Calculated properties

LDA run on barium aluminum tantalate (space group Fm-3m) finished: formation enthalpy = -3.57 eV per atom
r²SCAN+D3(BJ)-ATM run on ScRhPdCu (space group Pmmm) finished: formation enthalpy = -0.68 eV per atom
WC run on Zr2HfIn3 (space group P4/mmm) finished: formation enthalpy = -0.32 eV per atom
GGA-PBEsol run on RbCuO2 (space group Cmcm) finished: formation enthalpy = -1.03 eV per atom
PET-OMat-S (machine-learned potential) run on CaZnSSe (space group Pmm2) finished: formation enthalpy = -1.22 eV per atom
LAK run on ZnScGaS3Te (space group P1) (remark: doubtful: it includes the strain energy of another functional's geometry) finished: formation enthalpy = -1.14 eV per atom
HSE06 run on LaYAg2 (space group P4/mmm) (remark: doubtful: it includes the strain energy of another functional's geometry) finished: formation enthalpy = -0.31 eV per atom
RPA@r²SCAN run on BaNaN (space group I4mm) (remark: doubtful: it includes the strain energy of another functional's geometry) finished: formation enthalpy = 0.26 eV per atom
HSE06 run on MgZn2Te3 (space group P3m1) (remark: doubtful: it includes the strain energy of another functional's geometry) finished: formation enthalpy = -0.74 eV per atom
GGA-PBEsol run on Pt4AuCu (space group P4/mmm) finished: formation enthalpy = -0.02 eV per atom
GGA-PBEsol run on LiZrRhGe (space group F-43m) finished: formation enthalpy = -0.80 eV per atom
GGA-PBEsol run on Sc2InN3 (space group Immm) finished: formation enthalpy = -1.30 eV per atom